Compound & Space group & Method & Average phonon frequency of the Ba atoms [cm-1] & Average phonon frequency of the Lu atoms [cm-1] & Average phonon frequency of the O atoms [cm-1] \\
\hline
Ba3Lu4O9 & R3, #146 & r2SCAN & 96 & 145 & 360 \\